Computed values

Crystal  Symmetry  Method  Result
Cl7 Cs1 In2 Mg2  R32, no. 155  r2SCAN+rVV10  ⟨V_Bader⟩(Cs) 39.8 Å^3; ⟨V_Bader⟩(Mg) 6.0 Å^3; ⟨V_Bader⟩(In) 40.7 Å^3; ⟨V_Bader⟩(Cl) 37.8 Å^3
Am2 At1 O2  C2/m, no. 12  DFT (r2SCAN)  ⟨V_Bader⟩(Am) 21.6 Å^3; ⟨V_Bader⟩(O) 14.1 Å^3; ⟨V_Bader⟩(At) 45.3 Å^3
C15H21Br3  R3  r2SCAN+rVV10  ⟨V_Bader⟩(C) 9.5 Å^3; ⟨V_Bader⟩(H) 6.4 Å^3; ⟨V_Bader⟩(Br) 35.8 Å^3
B24 K3 Lu1  Amm2, no. 38  DFT (r2SCAN)  ⟨V_Bader⟩(K) 16.1 Å^3; ⟨V_Bader⟩(Lu) 14.9 Å^3; ⟨V_Bader⟩(B) 9.6 Å^3